compound & symmetry & system & functional & result \\
\hline
ordered BeHg0.5Zn1.5Te3 & #8 & - & r2SCAN meta-GGA & lattice constant a 15.94 Å; lattice constant b 4.238 Å; lattice constant c 10.15 Å \\
intermetallic Co3Pd2Ni3 & #47 & - & r2SCAN meta-GGA & lattice constant a 3.677 Å; lattice constant b 3.721 Å; lattice constant c 6.979 Å; density 9.836 g/cm³; mean distance to the nearest neighbour 2.525 Å; mean distance from Pd to its 12 nearest neighbours 2.567 Å \\
ordered Sn0.5Ge0.4375Si0.0625 & #1 & substitutional lead on the tin site (PbSn) (site 3 of 8), on 1 of 16 sublattice sites & r2SCAN meta-GGA & lattice constant a 4.321 Å; lattice constant b 7.514 Å; lattice constant c 14.87 Å; mean distance from the doped site to its 4 nearest neighbours 2.731 Å; change in volume per atom 0.644 % \\
AgCuGeHgTe4 & #82 & - & r2SCAN meta-GGA & lattice constant a 6.332 Å; lattice constant c 12.13 Å \\
TaWMo4Al2 & R-3m & - & r2SCAN meta-GGA & lattice constant a 4.456 Å; lattice constant c 21.87 Å \\
ordered VW0.5Mo0.5Te4 & #25 & - & rVV10 & lattice constant a 3.620 Å; lattice constant b 13.81 Å; lattice constant c 6.330 Å \\
ordered Mg0.5Cd0.5Te & #25 & substitutional bismuth on the tellurium site (BiTe) (site 6 of 6), doped with 16.7% bismuth & r2SCAN meta-GGA & lattice constant a 4.497 Å; lattice constant b 4.554 Å; lattice constant c 20.44 Å; mean distance from the doped site to its 4 nearest neighbours 2.949 Å; change in volume per atom 1.219 % \\
V2Mo2Ge3Si5 & Amm2 & - & r2SCAN meta-GGA & lattice constant a 9.095 Å; lattice constant b 4.550 Å; lattice constant c 7.918 Å \\
Hf6NO & #148 & substitutional phosphorus on the nitrogen site (PN), on 1 of 4 sublattice sites & r2SCAN meta-GGA & lattice constant a 5.596 Å; lattice constant c 15.68 Å; mean distance from the doped site to its 6 nearest neighbours 2.450 Å; change in volume per atom 2.720 % \\
orthorhombic CaF2 & - & substitutional zinc on the calcium site (ZnCa), on 1 of 8 sublattice sites & HSE06 hybrid DFT & lattice constant a 5.989 Å; lattice constant b 3.640 Å; lattice constant c 6.854 Å; mean distance from the doped site to its 7 nearest neighbours 2.267 Å; change in volume per atom -1.004 % \\
lutetium copper lead selenide (LuCuPbSe3) & #63 & substitutional zirconium on the lutetium site (ZrLu), on 1 of 6 sublattice sites & r2SCAN meta-GGA & lattice constant a 3.995 Å; lattice constant b 13.55 Å; lattice constant c 10.37 Å; mean distance from the doped site to its 6 nearest neighbours 2.757 Å; change in volume per atom -0.666 % \\
intermetallic VCrPt6 & #123 & substitutional aluminum on the platinum site (Al(Pt)) (next to 8 Pt and 4 V), on 1 of 24 sublattice sites & DFT (PBEsol) & lattice constant a 3.876 Å; lattice constant c 7.695 Å; mean distance from the doped site to its 12 nearest neighbours 2.706 Å; change in volume per atom -0.019 % \\